First-principles data

* hexagonal CaZnOS (P6₃mc), uniaxial strain ∥ [112̄0]: +1.5%, transverse dimensions constant: MACE-MPA-0 (machine-learned potential) strain energy per atom 1.497 meV/atom, σ_uniaxial (tensile > 0) 1.773 GPa
* tetragonal TaNO (I4₁md), under biaxial strain of -4.5% in the (001) plane: MS0 strain energy per atom 57.46 meV/atom, mean in-plane stress (negative in compression) -14.02 GPa
* tetragonal SrNiRuGe₂ (I4̄m2), under biaxial strain of +3% in the (001) plane: MACE-MPA-0 (machine-learned potential) strain energy per atom 10.73 meV/atom, mean in-plane stress (negative in compression) 3.014 GPa
* trigonal BaCu₂GeS₄ (P3₁21), under biaxial strain of +1.6% in the (0001) plane: DFT (r2SCAN) strain energy per atom 3.757 meV/atom, mean in-plane stress (negative in compression) 1.706 GPa
* rhombohedral ordered Mg₀.₂Hg₀.₈S₀.₈Se₀.₂ (R3m), under biaxial strain of +1.6% in the (0001) plane: DFT (r2SCAN) strain energy per atom 3.819 meV/atom, mean in-plane stress (negative in compression) 1.458 GPa
* wurtzite BP, ε_biax = -3% in the (0001) plane, all other strains zero: DFT (r2SCAN) strain energy per atom 34.55 meV/atom, mean in-plane stress (negative in compression) -16.68 GPa
* CuAu-type CuInS₂, under biaxial strain of -0.5% in the (001) plane: DFT (r2SCAN) strain energy per atom 0.262 meV/atom, mean in-plane stress (negative in compression) -0.401 GPa
* tetragonal FeCu₄S₄ (I4̄2m), uniaxial strain ∥ [001]: +3%, transverse dimensions constant: MACE-MPA-0 (machine-learned potential) strain energy per atom 4.183 meV/atom, σ_uniaxial (tensile > 0) 2.623 GPa
* L12 Pt₃Ni (Pm3̄m), under +4.5% shear between [110] and [001]: DFT (r2SCAN) (remark: doubtful: the cells may be in different spin or electronic states, so their differences needn't come from the stated change) strain energy per atom 0.714 meV/atom
* In2PAs (R3m), +2% biaxial strain in the (0001) plane: PBEsol+D3 strain energy per atom 8.096 meV/atom, mean in-plane stress (negative in compression) 2.346 GPa
* monoclinic Y₂C₃N₆ (C2/m), under biaxial strain of -1.5% in the (001) plane: DFT (PBEsol) strain energy per atom 3.039 meV/atom, mean in-plane stress (negative in compression) -2.665 GPa
* rhombohedral ordered Mg₀.₂₅Zn₀.₇₅S₀.₅Se₀.₅ (R3m), -0.5% axial strain in the [0001] direction: DFT (r2SCAN) strain energy per atom 0.180 meV/atom, σ_uniaxial (tensile > 0) -0.527 GPa
* orthorhombic IrAsTe (Pmn2₁), under biaxial strain of -1% in the (100) plane: DFT (LDA) strain energy per atom 3.518 meV/atom, mean in-plane stress (negative in compression) -2.881 GPa
* Ba4As2HBr (R-3m), +1.5% biaxial strain in the (0001) plane: SevenNet-0 (machine-learned potential) strain energy per atom 2.149 meV/atom, mean in-plane stress (negative in compression) 0.684 GPa
* trigonal HfZrSnSe₆ (P312), under biaxial strain of -1.5% in the (0001) plane: rVV10 strain energy per atom 4.259 meV/atom, mean in-plane stress (negative in compression) -1.703 GPa
* cubic AlVO₄ (F4̄3m), ε_biax = +2% in the (001) plane, all other strains zero: MS2 strain energy per atom 10.57 meV/atom, mean in-plane stress (negative in compression) 3.887 GPa
* NiSi2 (Fm-3m), +3.6% biaxial strain in the (111) plane, other dimensions held: GFN1-xTB (tight binding) strain energy per atom 23.36 meV/atom, mean in-plane stress (negative in compression) 6.228 GPa
* rhombohedral Ba₂OsBiO₆ (R3̄), -1.5% axial strain in the [11̄00] direction: r2SCAN+D3(BJ) (remark: not the ground state; doubtful: the cells may differ in a second way, such as a distortion that only some of them made, so their differences needn't come from the stated change) strain energy per atom 0.033 meV/atom, σ_uniaxial (tensile > 0) -0.323 GPa
* dehydroxylated pyrophyllite (Al₂Si₄O₁₁) (P1̄), uniaxial strain ∥ [010]: +1.5%, transverse dimensions constant: rVV10 strain energy per atom 1.760 meV/atom, σ_uniaxial (tensile > 0) 2.904 GPa
* tetragonal GaAl₂P₂As (I4̄m2), under biaxial strain of +1.5% in the (001) plane: r2SCAN+D3(BJ) strain energy per atom 3.906 meV/atom, mean in-plane stress (negative in compression) 1.954 GPa
* orthorhombic ordered AlP₀.₅As₀.₂₅Sb₀.₂₅ (Amm2), under biaxial strain of +0.75% in the (001) plane: PET-OMat-S+D3(BJ) (machine-learned potential) strain energy per atom 0.827 meV/atom, mean in-plane stress (negative in compression) 0.775 GPa
* MgO, ε_biax = +3.6% in the (110) plane, all other strains zero: BEEF-vdW strain energy per atom 26.91 meV/atom, mean in-plane stress (negative in compression) 11.85 GPa
* W2AuPd3 (Pmm2), +2.4% uniaxial strain along [001]: CHGNet 0.3.0 (machine-learned potential) strain energy per atom 1.598 meV/atom, σ_uniaxial (tensile > 0) 1.305 GPa
* tetragonal LaNb₂Ru₃ (P4/mmm), ε_biax = +2.4% in the (100) plane, all other strains zero: SevenNet-0 (machine-learned potential) strain energy per atom 21.03 meV/atom, mean in-plane stress (negative in compression) 7.293 GPa